DFT results

## Ta2Nb3In (P4/mmm, no. 123)
r2SCAN meta-GGA results
bare intraband plasma frequency ħω_p: 4.44 eV
lowest of the three principal unscreened plasma energies: 3.38 eV
first (lowest) plasmon energy: 19.91 eV
negative of the ratio of the real to the imaginary part of the permittivity at 633 nm: 0.11
fraction of incident sunlight absorbed by an opaque specimen: 38 %
luminous transmittance of a 10 nm thick film: 20 %

## TiFe6Sn6 (P6/mmm, no. 191)
r2SCAN meta-GGA results
imaginary part of the dielectric constant due to interband transitions at 0.5 eV: 66
imaginary part of the dielectric constant due to interband transitions at 0.75 eV: 53
imaginary part of the dielectric constant due to interband transitions at 1 eV: 38
imaginary part of the dielectric constant due to interband transitions at 1.25 eV: 33
imaginary part of the dielectric constant due to interband transitions at 1.5 eV: 29
imaginary part of the dielectric constant due to interband transitions at 2 eV: 29

## wurtzite GaSb (P63mc, no. 186)
r²SCAN+rVV10 results
absolute value of the nuclear quadrupole coupling constant of antimony: 22.0 MHz
highest Sb NQR frequency: 6.60 MHz

## AcCmV2O8 (I-4m2, no. 119)
r2SCAN meta-GGA results
average Bader volume per Ac atom: 20.3 Å³
Bader basin volume averaged over Cm sites: 17.2 Å³
average Bader volume per V atom: 7.6 Å³
average Bader volume per O atom: 16.4 Å³

## BaLaPuO6 (P-31c, no. 163)
r2SCAN meta-GGA results
m* of holes parallel to the (001) plane: 9.8 m0
hole effective mass along the c axis: 2.5 m0

## Fe2CoPt4Cu (P4mm)
r2SCAN meta-GGA results
DOS at the Fermi level (SOC included): 0.63 per eV per atom
SOC-corrected cohesive energy: 5.03 eV/atom

## CaPtSi (P213, no. 198)
r2SCAN meta-GGA results
average Bader volume per Ca atom: 14.5 Å³
average Bader volume per Pt atom: 33.5 Å³
average Bader volume per Si atom: 15.9 Å³

## LaMn2Ni3 (P6/mmm)
r2SCAN meta-GGA results
density of electronic states at εF: 0.50 per eV per atom

## PuGa3 (P63/mmc)
r2SCAN meta-GGA results
maximum spin moment within an atomic sphere: 5.00 μB

## Ti2Mn2Ir2GaGe (P-4m2, no. 115)
r2SCAN meta-GGA results
orbital-resolved DOS at EF for Ti 3d (eV⁻¹ per Ti atom): 0.95
orbital-resolved DOS at EF for Mn 3d (eV⁻¹ per Mn atom): 1.04
orbital-resolved DOS at EF for Ir 5d (eV⁻¹ per Ir atom): 0.33
orbital-resolved DOS at EF for Ga 4s (eV⁻¹ per Ga atom): 0.048
orbital-resolved DOS at EF for Ga 4p (eV⁻¹ per Ga atom): 0.092
orbital-resolved DOS at EF for Ge 4s (eV⁻¹ per Ge atom): 0.060

## Hf4Fe2Sn5 (P2/m, no. 10)
r2SCAN meta-GGA results
abs(m_spin) on Fe (SOC): 1.56 μB

## C12H33F12N6NaO12Si2 (P-1)
r²SCAN+rVV10 results
mean Bader effective charge QB of Na: 0.91 e
mean Bader effective charge QB of Si: 3.41 e
mean Bader effective charge QB of C: 1.02 e
mean Bader effective charge QB of O: -1.27 e
mean Bader effective charge QB of N: -1.13 e
mean Bader effective charge QB of H: 0.38 e

## KCdSbCl6 (P312, no. 149)
r²SCAN+rVV10 results
electric field gradient Vzz at K: -0.182 ×10²¹ V/m²
K-site field-gradient asymmetry parameter: 0.00
absolute value of the nuclear quadrupole coupling constant of potassium: 0.265 MHz
highest K NQR frequency: 0.133 MHz
electric field gradient Vzz at Cd: 0.32 ×10²¹ V/m²
Cd-site field-gradient asymmetry parameter: 0.00

## NiRhIn2 (P4/mmm, no. 123)
r2SCAN meta-GGA results
theoretical band gap: 0.0 eV

## ScPd2Zn3 (P6/mmm, no. 191)
r2SCAN meta-GGA results
3d-projected electron count per Sc site in the occupied bands: 1.8
centre of gravity of the occupied Sc 3d states with respect to the Fermi energy: -1.89 eV
4d-projected electron count per Pd site in the occupied bands: 9.5
centre of gravity of the occupied Pd 4d states with respect to the Fermi energy: -3.40 eV
3d-projected electron count per Zn site in the occupied bands: 10
centre of gravity of the occupied Zn 3d states with respect to the Fermi energy: -7.54 eV

## Rb2CeP2S7 (C2, no. 5)
r²SCAN+rVV10 results
4p-projected electron count per Rb site in the occupied bands: 6.0
occupied Rb 4p band center relative to the valence band maximum: -11.22 eV
5d-projected electron count per Ce site in the occupied bands: 1.7
4f-projected electron count per Ce site in the occupied bands: 1.2
occupied Ce 4f band center relative to the valence band maximum: -0.24 eV
3p-projected electron count per P site in the occupied bands: 2.8